Simulation summary

Ge-substituted anatase TiO₂ (3 Ge on Ti sites per 8 formula units) (P2, one SQS, σij = 0, ideal anatase frame with a ≤ b) was studied in PBEsol on r2SCAN+rVV10 geometries (remark: not checked against measurements), where its mean Ge Born charge Z* parallel to a equals 4.94 e, its mean Born effective charge Z*bb of Ge equals 4.94 e, its ⟨Z*cc⟩ of Ge equals 4.48 e, its mean Ti Born charge Z* parallel to a equals 5.70 e, its mean Born effective charge Z*bb of Ti equals 5.70 e and its ⟨Z*cc⟩ of Ti equals 5.36 e.